According to r2SCAN+rVV10, a (132)-oriented surface of Al2InSb3 (Imm2) has a specific surface energy of 0.7 J/m^2. In experiments on Mo (bcc, Im-3m), the mean surface energy is 2.2 J/m². At the DFT (r2SCAN) level, a (211)-oriented surface of body-centered cubic Mo shows a specific surface energy of 3.1 J/m^2. According to DFT (r2SCAN), a (11-2)-oriented surface of O6PbSr2Ti (P21/c) has a specific surface energy of 1.1 J/m^2. At the DFT (r2SCAN) level, a (02-21)-oriented surface of PdTe (R3m) shows a specific surface energy of 0.6 J/m^2. According to DFT (r2SCAN), a (100)-oriented surface of NO3TaTi (P212121) has a specific surface energy of 1.4 J/m^2. According to r2SCAN+rVV10, the (021) surface of Cs2CdGeTe4 (Fddd) has a specific surface energy of 0.2 J/m^2. According to DFT (r2SCAN), the (110) surface of CaAu5 (F-43m) has a specific surface energy of 0.9 J/m^2. According to r2SCAN+rVV10, a (310)-oriented surface of C3CsN3Ru (I-43m) (remark: may be polar) has a specific surface energy of 0.8 J/m^2. According to r2SCAN+rVV10, a (110)-oriented surface of CdCs2SnTe4 (C2/c) has a specific surface energy of 0.3 J/m^2. According to DFT (r2SCAN), a (001)-oriented surface of MgO3Pt (C2/m) has a specific surface energy of 0.3 J/m^2. At the DFT (r2SCAN) level, a (21-30)-oriented surface of CrN4V3 (P-6m2) (without spin polarization) shows a specific surface energy of 3.3 J/m^2. At the DFT (r2SCAN) level, a (331)-oriented surface of Ca2Si (Fm-3m) shows a specific surface energy of 0.7 J/m^2.